Computed values

In–O scission by 2 HF(aq) in the In(OH)2(H2O)-OIn(OH)2(H2O) cluster representing In2O3, extra explicit H2O: 3, etchant: 1 mol/L, preassociated, pathway: metal binds incoming ligand first by ωB97M-V/SMD//B3LYP-D4 (remark: this method missed its lab check; the metal has fewer neighbors than in many solids, so may react far more easily than its film; the metal may hold too few waters; ωB97M-V's barriers on metals are below measured ones; forms with a further bridge, which can be much lower, were left out) → gas-phase electronic part of the Gibbs energy barrier at 25 °C 33.7 kJ/mol, continuum solvation part of the Gibbs energy barrier at 25 °C 10.3 kJ/mol, zero-point part of the Gibbs energy barrier at 25 °C -3.1 kJ/mol, thermal enthalpy part of the Gibbs energy barrier at 25 °C -1.7 kJ/mol, entropic (-TΔS) part of the Gibbs energy barrier at 25 °C 3.2 kJ/mol
HfO2/SiO2 bilayer on (001) silicon, O atom (bonded to 3 Hf at 2.09 to 2.17 Å; 4.8 Å from the defect's centre; 3.3 Å into the amorphous HfO2 from the SiO2/HfO2 interface nearest the channel's upper face) at an O vacancy (charge 0; 2.7 Å into the amorphous HfO2 from the SiO2/HfO2 interface nearest the channel's upper face) in a stack by HSE06 ΔSCF (remark: atoms' shifts narrowly missed their lab check; one small model of the interface; includes this model's interface dipole) → core-level O 1s binding-energy shift (relative to the mean line inside the amorphous SiO2 on the channel's upper face without the defect) -1.58 eV
single copper adatom on Al(111) whose surface layer is a quarter W by r²SCAN+rVV10 (remark: not checked against measurements; the adatom is metastable, as it's lower once it enters or rearranges the surface; the added element's arrangement is assumed) → hopping diffusion barrier in the easiest direction 0.383 eV, barrier for exchange with a surface atom 0.248 eV
HCO on CO-precovered Mo(110) (7.1 CO/nm²), slab area 1.12 × 10⁻¹⁴ cm² per cell by r²SCAN+rVV10//rev-vdW-DF2 (remark: the same calculation in rev-vdW-DF2 missed its lab check on clean surfaces; the layer rearranges into a higher form than its reference, and a lower one may exist) → formation energy (against CH4(g), H2O(g) and H2(g)) 0.60 eV, change in adsorption energy from the clean surface (positive if weaker) 0.35 eV
monoclinic HfO2, lithium–strontium defect pair (Li_{i}–Sr_{Hf}), charge 0, spin 1/2, about C1 symmetry, nucleus: Sr with 7 O at 2.27 to 2.52 Å, part of the defect, 4.43 Å from the atom with the most spin by PBEsol on HSE06 geometries (remark: this charge is never the stable one) → quadrupole coupling eQVzz/h of ⁸⁷Sr 79.1 MHz, net spin on the atom (in its Voronoi cell) 0.011 electrons
an O vacancy near the interface of Al2O3 on As-terminated In0.5Ga0.5As(001), 1.3 Å into the amorphous Al2O3 from interface 2, the lower As-terminated (001) face of In0.5Ga0.5As against Al2O3, at a site bonded to 3 Al by hybrid DFT (HSE06) (remark: one site in one model; shallow levels aren't counted; includes a wider rearrangement of the stack; a lower structure may be missing) → stable charge with the Fermi level at the VBM of In0.5Ga0.5As 2 e, stable charge with the Fermi level at the CBM of In0.5Ga0.5As 0.00 e
otherwise clean Ge(001)-(2×1) surface, reaction SiH2Cl* → SiHCl* + H* (decomposition of an adsorbed fragment; the group's H moves to a surface Ge atom that is bonded to its site, and its Si atom bonds to a surface Ge atom that is bonded to its site) at neighbouring atoms of two dimers in one row (Ge-SiH2Cl and Ge-Cl), slab model with a 2.56 nm² lateral cell by r²SCAN+rVV10 (remark: this method missed its lab check on barriers; a state with two lone dangling bonds may have a lower, spin-polarized form; the reference surface relaxed to a lower form) → activation barrier 0.72 eV
the aqueous cleavage of the Si-Ge bond of Si(OH)3-GeH3 (a cluster model of SiGe) by acid hydrolysis with H3O⁺, 3 further explicit waters, etchant at 1 mol/L, associative path by LC-ωPBE-D3(BJ)/SMD//B3LYP-D4 (remark: this method missed its lab check; in ωB97M-V/SMD it lies below a neighboring minimum, so is no barrier from that side; probably too high, as the hydronium must stay beside the bond) → Gibbs energy of the third transition state relative to the separated reactants (3 H transfers, 25 °C) 112.1 kJ/mol
HfO2/SiO2/Si0.75Ge0.25(001) (channel strained to Si), Si dangling bond (backed by one Ge, one O and one Si) with added OH (charge 0; 0.2 Å into the amorphous SiO2 from the Si0.75Ge0.25/SiO2 interface at the channel's upper face; nearest its centre are O at 0.5 Å, H at 1.0 Å and Si at 1.3 Å) in a stack by PBEsol on HSE06 geometries (remark: atoms' shifts narrowly missed their lab check; one small model of the interface; the alloy is an ordered stand-in) → initial-state Si 2p binding-energy shift caused by the defect (one atom 3.2 Å from the defect's centre) 0.06 eV, initial-state O 1s binding-energy shift caused by the defect (one atom 3.3 Å from the defect's centre) 0.10 eV, initial-state Si 2p binding-energy shift caused by the defect (one atom 3.5 Å from the defect's centre) -0.02 eV, initial-state O 1s binding-energy shift caused by the defect (one atom 3.5 Å from the defect's centre) -0.05 eV, initial-state O 1s binding-energy shift caused by the defect (one atom 3.6 Å from the defect's centre) -0.06 eV, initial-state Si 2p binding-energy shift caused by the defect (one atom 3.6 Å from the defect's centre) 0.11 eV
ZrO2 in the tetragonal P42/nmc structure with Er replacing 6.25% of the cations, charge-balanced by vacancies on 1.56% of the O sites, in-plane lattice fixed to the polar phase's (111) plane at +2% biaxial strain, most stable orientation of this phase, one Zr30Er2O63 special quasirandom structure by HSE06 on r²SCAN+rVV10 geometries (remark: the same calculation in r2SCAN+rVV10 missed its lab check; the tetragonal cell is distorted, and is tetragonal only on average) → energy relative to the polar Pca21 film -7.0 meV per formula unit
non-crystalline In–Ga–Zn oxide with [In]:[Ga]:[Zn] = 1:4:1, O atom (bonded to 1 In and 2 Ga; 2.94 Å from the defect) at interstitial H (charge +1; as a hydroxyl; nearest metals Ga at 2.5 Å, Ga at 2.5 Å, Ga at 2.8 Å, Ga at 2.8 Å and In at 3.0 Å) by DFT (r2SCAN) (remark: such values missed their lab check; a learned potential made the glass) → quadrupole coupling C_Q of ¹⁷O 4.71 MHz, field-gradient asymmetry η 0.60
transition state for the gas-phase ligand-exchange reaction WOF4 + BCl3 → WOClF3 + BCl2F, singlet PES, step 2/2 by ωB97X-D3(BJ) → B-F distance (bond that the reaction forms) 1.39 Å, B-F Mayer bond order (bond that the reaction forms) 0.91
CH3CHCHCH2* dissociation to CH2CHCHCH2* + H* at the (100) surface of rhodium by rev-vdW-DF2 (remark: this method missed its lab check) → activation barrier from the adsorbed reactant 0.28 eV
Ru(0001)/double-layer graphene coincidence interface containing Zn, substitutional solute, most open Ru site, 0.82 nm² of interface per solute atom, 13:16 commensurate surface cells, in-plane rotation 13.9°, graphene strained -1% and -1% by r²SCAN+rVV10 (remark: not checked against measurements; an idealized interface, with no sites tried inside the graphene) → segregation energy from a substitutional site in bulk Ru (negative if bound) -1.23 eV
GaAs, vacancy–boron defect pair (V_{As}–B_{Ga}), μ_tot(q = +1) = 0 μB, μ_tot(q = 0) = 1 μB, q = 0 in a metastable atomic configuration by r²SCAN + one-dimensional multiphonon theory with HSE06 coupling (remark: from an extrapolated curve; other routes probably dominate; such values missed their lab check badly, and real capture can be far faster) → direct multiphonon capture cross-section at 300 K (hole capture at charge 0) 1.4e-19 cm²
dissociation of adsorbed AlH2(CH3) into AlH(CH3)* and H* on Al-terminated NiAl(100) by RPBE//rev-vdW-DF2 (remark: this method puts whole depositions too far uphill) → reaction energy (each species adsorbed separately) -0.20 eV
fluorine-terminated m-ZrO2(-111) with a F surface density of 18.0 nm⁻², reaction Zr* + 4 F* + 2 N2H4(g) → Zr vacancy + ZrF4(N2H4)2(g) at a top Zr atom (originally bonded to 6 F; already out on the surface, 6.4 Å from its lattice site), on a reconstructed surface, cell area 1.33 nm² by rev-vdW-DF2//r²SCAN+rVV10 (remark: not checked against measurements; the surface has many rebuilt forms, and lower ones may exist; the surface is metastable, as it has a lower form) → overall reaction energy per atom removed 0.04 eV
gaseous SiF3(NHtBu), name: (tert-butylamino)trifluorosilane by binary-encounter-Bethe (BEB) theory on G0W0 levels//ωB97X-D3(BJ) (remark: this method missed its lab check) → peak total electron-impact ionization cross section 18.6 Å²
Hf0.5Zr0.5O2:Ba (Pca2₁, 3.12% cation-site substitution, 1.56% of O sites vacant for charge balance), (001) film with ε_xx = ε_yy = 0% in the film plane, one Zr16Hf15BaO63 SQS supercell, homogeneous reversal via space group Pbcm, O atoms traversing the cation planes by HSE06 on r²SCAN+rVV10 geometries → theoretical band gap (at the transition state) 5.07 eV
the reaction Ir(EtCp)(chd)* → Ir(cyclo[CH2CHCHCHCHCH])(EtCp)* + H* on Ir(111) precovered with 3.7 NH per nm², 1.61 nm² cell, chd: 1,3-cyclohexadiene by rev-vdW-DF2 (remark: the layer has a lower arrangement that the search missed; the search may have missed a lower arrangement of the layer) → C-H distance in the transition state (breaking bond) 1.87 Å, magnitude of the transition state's imaginary frequency (rigid slab) 310 cm-1, net Bader charge on the adsorbate in the transition state 0.44 e, zero-point correction to the forward barrier -0.16 eV
non-crystalline In–Ga–Zn oxide with [In]:[Ga]:[Zn] = 2:1:3, O atom (bonded to 2 In, 1 Ga and 1 Zn; to 2 In and 1 Ga without the defect; 2.52 Å from the defect) at an O vacancy holding one H (charge -1; as H on metal; the missing O was bonded to 2 In and 2 Zn; nearest metals Zn at 1.7 Å, In at 1.8 Å, Zn at 2.0 Å, In at 2.4 Å and In at 3.5 Å) by HSE06 on r²SCAN geometries (remark: such values missed their lab check; a learned potential made the glass; it may ionize in a larger cell; metals trap two of the electrons, and in HSE06 such forms are almost never as stable as charge +1) → quadrupole coupling C_Q of ¹⁷O -4.34 MHz
amorphous In-Ga-O with In:Ga = 1:5, Ga atom (bonded to 4 O; 3.60 Å from the defect) at interstitial H (charge +1; as a hydroxyl; nearest metals Ga at 2.4 Å, Ga at 2.5 Å, Ga at 2.7 Å, Ga at 2.7 Å and In at 3.5 Å) by LAK on r²SCAN geometries (remark: such values missed their lab check; a learned potential made the glass; includes a lasting rearrangement of the glass) → quadrupole coupling C_Q of ⁷¹Ga 21.9 MHz
α-cristobalite SiO2(101) surface with 4.9 single silanol groups per nm², band of the Si-O stretch of OH bonded to Si (mixed with the motion of the slab's own bonds; bend of CH bonded to two C and Ir; one mode per cell) at the reacting site after the step O-H* + Ir(MeCp)(chd) → O-Ir(chd)* + MeCpH (chd = 1,3-cyclohexadiene), computational cell 1.6 nm² in area by DFT (PBEsol) (remark: such values missed their lab check in r2SCAN+rVV10; the product may have lower forms) → harmonic wavenumber 966 cm-1
a rearranged form of hydroxylated tetragonal SrTiO3(001), SrO-ended, with OH that bridge two Sr and lattice OH, after replacing 1.7 OH per nm² by F, 1.21 nm² cell by rev-vdW-DF2//r²SCAN+rVV10 → shift of the vacuum level from the unmodified surface (against the potential deep in the slab) 0.55 eV
bixbyite In2O3 (Ia-3), osmium dopant on an indium site (Os_{In}), 6-fold O-coordinated In site, mean distance 2.18 Å, total magnetic moment 3 μB for q = +2 and 2 μB for q = +1 by hybrid DFT (HSE06) (remark: such barriers missed their lab check, and real ones can be far lower) → classical capture barrier from the configuration-coordinate curves (electron capture at charge +2) 0.02 eV, Marcus capture barrier (electron capture at charge +2) 0.03 eV
α-quartz GeO2 (P3121), Ti on Ge's site, charge +1, spin 1/2, about C1 symmetry, nucleus: Ge with 4 O at 1.73 to 1.75 Å, 3.64 Å from the atom with the most spin by DD-PBE0 on HSE06 geometries (remark: a lower, rearranged state exists) → quadrupole coupling eQVzz/h of ⁷³Ge -17.9 MHz, net spin on the atom (in its Voronoi cell) -0.001 electrons
2H-WSe2 (P63/mmc), molybdenum–chlorine defect pair (Mo_{W}–Cl_{Se}), 2H polytype, at the measured lattice, charge +1, Cs symmetry, atom: the defect's Cl, with 2 W and 1 Mo as neighbours by DFT (r2SCAN) → single-atom (Einstein) wavenumber (stiffest axis, with all other atoms held) 281 cm-1, single-atom (Einstein) wavenumber (middle axis, with all other atoms held) 272 cm-1, single-atom (Einstein) wavenumber (softest axis, with all other atoms held) 269 cm-1
an O vacancy with added SH near the interface of amorphous Al2O3 on amorphous InGaZnO4, 0.6 Å into the amorphous Al2O3 from interface 1 by hybrid DFT (HSE06) (remark: one site in one model; a lower structure may be missing; the passivant doesn't stay bonded at the defect; includes a wider rearrangement of the stack; its depth differs with its charge; not checked against measurements) → binding energy (positive if bound) relative to a free SH radical (Fermi level at mid-gap of amorphous InGaZnO4) 0.51 eV
an N vacancy near the interface of HfO2 on GaN(0001), 6.2 Å into the GaN from interface 2, the N face, (000-1), of GaN against HfO2, at a site bonded to 4 Ga by TASK (remark: one site in one model; the same calculation in HSE06 missed its lab check) → transition level above valence band of GaN (+3/+1) 0.04 eV, transition level above valence band of GaN (+1/0) 2.65 eV, transition level above valence band of GaN (0/-1) 2.65 eV
InF3(01-12), ligand transfer F* + GaCl3 → Cl* + GaFCl2, which hands Cl to a top In atom (originally bonded to 6 F), periodic surface cell, 1.17 nm² in area by RPBE//r²SCAN+rVV10 (remark: not checked against measurements) → energy of the most strongly bound state found (relative to the separated reactants) -1.10 eV, reaction energy (from the most strongly bound state found to the separated products) 1.22 eV
O3* → O2* + O* on Ru(0001) with 9.8 × 10¹⁴ O atoms/cm² present beforehand, slab area 1.02 × 10⁻¹⁴ cm² per cell by rev-vdW-DF2 (remark: this method missed its lab check on clean surfaces' barriers; any barrier to entering the layer is left out; no saddle was found on the path) → energy of the proposed path's top relative to the gas-phase reactant -2.65 eV
non-crystalline In–Ga–Zn oxide with [In]:[Ga]:[Zn] = 3:2:1, Zn atom (bonded to 4 O; 3.49 Å from the defect) at interstitial H (charge +1; as a hydroxyl; nearest metals Ga at 2.4 Å, Zn at 2.5 Å, Ga at 2.8 Å, Zn at 2.9 Å and Ga at 3.1 Å) by HSE06 on r²SCAN geometries (remark: such values missed their lab check; a learned potential made the glass) → quadrupole coupling C_Q of ⁶⁷Zn -19.9 MHz